[ωB97X-D3(BJ)] gaseous SiF3(hfac)⁻, doublet, anion of: trifluoro(hexafluoroacetylacetonato)silane: smallest angle between Si–F and Si–O bonds at the same Si atom = 86 deg, max. bond angle F-Si-O = 177 deg, oxygen–silicon–oxygen angle = 93 deg
[r²SCAN] cubic InAs (space group F-43m, no. 216), cleavage on the (110) plane, cleavage across an interplanar gap of 2.16 Å, exposing In and As atoms on each side: normal traction T_n at rigid opening δ = 0.15 Å = 6.05 GPa, normal traction T_n at rigid opening δ = 0.3 Å = 9.66 GPa, normal traction T_n at rigid opening δ = 0.45 Å = 11.6 GPa, normal traction T_n at rigid opening δ = 0.6 Å = 12.3 GPa, normal traction T_n at rigid opening δ = 0.65 Å = 12.2 GPa, normal traction T_n at rigid opening δ = 0.8 Å = 12.0 GPa
[r²SCAN+rVV10] single K atom on suspended single-layer 1T-ZrS2 with one V_S in the top face, relaxed adsorption configuration, approached from below (remark: this method missed its lab check): out-of-plane position relative to the sheet centre plane = -3.64 angstrom
[r²SCAN ΔSCF on r²SCAN+rVV10 geometries] hydroxylated wurtzite ZnO(0001), with 5.6 bridging OH per nm², surface Zn atom (bonded to 3 O, and to S of the adsorbate; 1.1 Å below the adsorbate-free surface's top heavy atom) beside reacted EtSH (split into C2H5S (on Zn) and H (on O)), coverage 0.92 per nm² (remark: its lab check passed, but had no case like this; the slab has an unscreened polarization field; the slab's own field lowers the top's lines by roughly 0.2 eV against the substrate's; its calibration, in a metal, may not carry over; other products may be lower): Zn 2p3/2 core-level binding energy (CLBE, from the surface's pre-adsorption vacuum level, aligned to one measured peak) = 1024.48 eV
[r²SCAN+rVV10] amorphous SiO2 surface bearing 4.1 OH groups per nm², reaction O-H* + Hf(NMe2)4 → O-Hf(NMe2)3* + HNMe2 (Hf(NMe2)4 = tetrakis(dimethylamido)hafnium) at a full inhibitor layer of tris(dimethylamino)(methyl)silane (bound by SiMe(NMe2)3 + H* → SiC5H15N2* + C2H7N; 1.4 per nm²), in-plane cell area 1.45 nm² (remark: one patch of a glass that a learned potential made; the slab has a lower form): Bader charge on the reacting O atom in the transition state = -1.58 e, Bader charge on the reacting H atom in the transition state = 0.50 e, Bader charge on the reacting Hf atom in the transition state = 2.40 e, Bader charge on the reacting N atom in the transition state = -1.23 e
[rev-vdW-DF2//r²SCAN+rVV10] fluorinated β-phase Ga2O3(010) with 11.6 F per square nanometre, ligand transfer F* + Ga(CH3)3 → CH3* + GaF(CH3)2, which hands CH3 to a top Ga atom (originally bonded to 3 F and 2 O), 1.37 nm² slab cell (remark: not checked against measurements; a ligand has nearly transferred in the adsorbed state; the surface is metastable, as it has a lower form): binding energy of the reactant on the surface before reaction (negative if bound) = -1.11 eV
[r²SCAN] bixbyite In2O3 (space group Ia-3, no. 206), (H_i + Al_In) complex, charge +1, C1 symmetry, local vibrational mode: the 3rd highest of 4, a bend or wag of H across its bond to O: harmonic wavenumber shift Δν for ¹⁸O-for-¹⁶O substitution at one oxygen atom 0.98 Å from the defect's hydrogen = -1.3 cm⁻¹
[r²SCAN+rVV10] metal-ferroelectric-metal stack of (001)-oriented P4mm BaTiO3 and Cr(001) electrodes at zero bias, 16 cation planes thick, ending in TiO2 below and BaO above, bcc Cr strained to fit the film, single domain, polarized away from the top interface, reached by spontaneous reversal from the opposite polarity, planes counted from the interface that the polarization points away from (remark: not checked against measurements): cation–anion polar displacement along the film normal in cation plane 7 = 0.14 angstrom, cation–anion polar displacement along the film normal in cation plane 8 = 0.15 angstrom, cation–anion polar displacement along the film normal in cation plane 9 = 0.13 angstrom, cation–anion polar displacement along the film normal in cation plane 10 = 0.14 angstrom, cation–anion polar displacement along the film normal in cation plane 11 = 0.12 angstrom, cation–anion polar displacement along the film normal in cation plane 12 = 0.13 angstrom
[LAK on r²SCAN geometries] InGaZnO4 with an amorphous structure, O vacancy (charge +1; the missing O was bonded to 1 In, 1 Ga and 1 Zn; nearest metals Ga at 1.7 Å, Zn at 2.1 Å, In at 2.4 Å, Zn at 3.0 Å and Ga at 3.5 Å) (remark: not checked against measurements; a learned potential made the glass; this form is never the stable one in HSE06): standard deviation of the full EPR spectrum due to In, Ga and H hyperfine splittings = 88.8 mT, standard deviation of the full EPR spectrum due to In, Ga and H hyperfine splittings excluding the largest-contributing nucleus = 13.6 mT, spin PR (fraction of the ~170-atom supercell) = 0.036
[DFT-LDA] ZnO, layered hexagonal, buckling suppressed by constraint, Mg dopant on 33.3% of cation sites, epitaxially strained to the (0001) plane of the wurtzite phase at 0% biaxial strain, single Zn32Mg16O48 SQS (remark: not checked against measurements): energy above the wurtzite film = 211.2 meV per formula unit
[GGA-PBEsol] perovskite LaScO3, (110) film at +2% biaxial strain, space group Pnma, pseudocubic axes a ≤ b (remark: the same calculation in r2SCAN+rVV10 missed its lab check; r2SCAN+rVV10 missed a lab check of how strain shifts anatase's soft mode): ω_soft (E ∥ a) = 152 cm⁻¹, soft phonon frequency for polarization along b = 152 cm⁻¹, soft-mode frequency (E ∥ c) = 130 cm⁻¹, soft-mode share of the a-axis lattice permittivity = 0.31, b-axis soft-mode contribution normalized to the b-axis ionic dielectric constant = 0.31, soft-mode fraction of the ionic dielectric tensor component ε_ion,cc = 0.60
[r²SCAN] amorphous phase of In-Ga-Zn-O with 4:2:3 cation stoichiometry, In atom (bonded to 6 O; 3.06 Å from the defect) at interstitial H (charge -1; as H on metal; nearest metals In at 1.7 Å, In at 2.1 Å, Zn at 2.9 Å, Ga at 3.0 Å and In at 3.1 Å) (remark: such values missed their lab check, which had only other elements; a learned potential made the glass; usually not the lowest form at this charge): ¹¹⁵In quadrupole coupling C_Q (eQV_zz/h) = 74 MHz, asymmetry parameter η of the electric field gradient tensor = 0.69
[optB88-vdW//rev-vdW-DF2] dissociation of adsorbed cyclo[CCHCH2CH2CHCH] into cyclo[CCHCH2CHCHCH]* and H* on Co(0001) (remark: the same calculation in rev-vdW-DF2 missed its lab check): activation energy (E_a) relative to the adsorbed reactant state = 0.36 eV
[RPBE//rev-vdW-DF2] elementary step CH3CH2OH* + F* → CH3CH2O* + HF* on Ir(111) (remark: a lower minimum lies just before the saddle; the top lies below the separated reactants or products): reaction barrier referenced to the separately adsorbed reactants = 0.10 eV
[r²SCAN+rVV10] P42/nmc tetragonal HfO2, Nd on 6.25% of cation sites, compensating O vacancies on 1.56% of O sites, epitaxially strained to the (111) plane of the polar phase at 0% biaxial strain, in its own lowest-energy orientation, single Hf30Nd2O63 SQS (remark: not checked against measurements; the tetragonal cell is distorted, and is tetragonal only on average): average ion-clamped dielectric constant ε_∞ = 4.71
[HSE06 + transition-state theory with r²SCAN prefactors] H interstitial in amorphous In-Ga-Zn-O (In:Ga:Zn = 1:4:1), 174-atom supercell, sample 6 (remark: a learned potential made the glass; the activation energy is too high, to judge by measurements): lg(D / cm² s⁻¹) at 100 °C, Fermi level at E_C, with trapping at charge -1 = -21.0, lg(D / cm² s⁻¹) at 200 °C, Fermi level at E_C, with trapping at charge -1 = -16.7, lg(D / cm² s⁻¹) at 300 °C, Fermi level at E_C, with trapping at charge -1 = -14.0, lg(D / cm² s⁻¹) at 400 °C, Fermi level at E_C, with trapping at charge -1 = -12.0
[r²SCAN-D4//ωB97X-D3(BJ)] gas-phase EI fragmentation CHFBrI + e⁻ → [CFBrI]⁺ + H + 2e⁻: thermodynamic energy threshold E_thr at 0 K = 11.65 eV
[RPBE//rev-vdW-DF2] the reaction MoO(NH2)Cl3* → MoO(NH)Cl3* + H* on Mo/N-terminated β-Mo2N(001) (remark: this method puts whole depositions too far uphill): surface reaction energy ΔE, each adsorbate in its own cell = 0.31 eV
[r²SCAN+rVV10] hydroxylated monoclinic HfO2(-111), with 2.3 terminal OH and 2.3 bridging OH per nm², C atom (in C3H7Cl2Si; bonded to 3 H and C) of reacted Si(nPr)Cl3 (split into C3H7Cl2Si (on Hf and O) and Cl (on Hf)), coverage 0.76 per nm² (remark: other products may be lower): r(C-H) = 1.09 angstrom, C-C bond distance = 1.52 angstrom, z − z(top heavy atom of the adsorbate-free surface) = 3.4 angstrom
[r²SCAN+rVV10] P21/c monoclinic phase of Hf0.5Zr0.5O2 with Sn dopants occupying 12.5% of cation sites, 0 GPa, Hf14Zr14Sn4O64 quasirandom supercell, single configuration (remark: not checked against measurements): calculated E_g (counting any defect levels) = 4.06 eV
[r²SCAN with HSE06 band edges] B20 RuSi, point defect As_i, best-case growth conditions for incorporation, μ_As = -0.25 eV with the elemental standard state as zero (remark: an unsure finite-size correction; not converged with the cell's size; a lower state may be missing; the guest may have taken a host atom's site; not checked against measurements): E_form at the VBM (q = +1) = 6.50 eV, midgap formation energy = 6.87 eV
[rev-vdW-DF2] cyclo-C(CH2CH3)CH2CH2CH2CH2 adsorption structure on Ru(0001) (remark: some starts fell apart, so it may be short-lived): shortest interfacial C–Ru bond, adsorbate C to surface Ru = 2.20 angstrom, r_max(C–C), adsorbate-internal bonds = 1.54 angstrom
[HSE] defect complex of an oxygen vacancy and an added fluorine atom near the a-Al2O3/a-InGaZnO4 heterointerface, d_int = 1.5 Å (in a-InGaZnO4, from interface #1) (remark: one site in one model; a nearby site is lower; a lower state of another sort isn't counted; a lower structure may be missing; not checked against measurements): F binding energy relative to interstitial F 6.3 Å into a-InGaZnO4, positive if bound, E_F at the VBM of a-InGaZnO4 = -0.67 eV, E_b (positive if bound) vs. interstitial F 6.3 Å into amorphous InGaZnO4, E_F at mid-gap of amorphous InGaZnO4 = 1.95 eV
[r²SCAN+rVV10 + harmonic transition-state theory on rescaled r²SCAN geometries and vibrations] IrAl (space group Pm-3m), H migration by the interstitial mechanism, no tunneling, under 1 bar of H2, as if the solution stayed dilute and no compound formed (remark: not checked against measurements; the real crystal is probably full of vacancies, unlike this ideal one): log₁₀[Φ/(atoms m⁻¹ s⁻¹)] at 100 °C = -12.3, log₁₀[Φ/(atoms m⁻¹ s⁻¹)] at 400 °C = 1.9, log₁₀[Φ/(atoms m⁻¹ s⁻¹)] at 800 °C = 8.5